Simulation summary

crystal & symmetry & system & method & remark & result \\
\hline
SrSi2(001) slab & No. 213 & 8.1 Å thin film & r2SCAN meta-GGA & - & WF 3.58 eV \\
PdNi(10-10) slab & No. 166 & 5.4 Å thin film & PW91 & doubtful: it includes the strain energy of another functional's geometry & surface formation energy 1.82 J m-2 \\
NbW2 & I4/mmm & (100) surface, 6.4 Å film & DFT (PBE) & - & avg. NN distance rNN 2.645 Å; slab thickness between the outermost nuclei 4.934 Å; shortest nearest-neighbor distance 2.563 Å \\
InGa2SbBi2 & No. 156 & Si atom occupying a Ga lattice site (next to 4 Bi), on 1 of 8 sublattice sites & DFT (PBEsol) & - & DOS near EF (about ±0.4 eV) 0.155 states/eV per atom \\
MoSTe & No. 160 & sheet, N = 4 layers & r2SCAN+D3(BJ) & - & avg. NN distance rNN 2.519 Å; thickness between the outermost atoms 23.18 Å; mean spacing of neighbouring layers 6.610 Å \\
Ge2Sb2Se5(010) slab & No. 8 & 5.6 Å thin film & DFT-LDA & - & surface formation energy 0.22 J m-2 \\
WTiMoS6 & No. 156 & - & rev-vdW-DF2 & - & formation energy per atom -1.10 eV per atom \\
Pb2SnS2Se(010) slab & No. 8 & 4.3 Å thin film & PBE0@PBE & - & ionisation energy 5.48 eV \\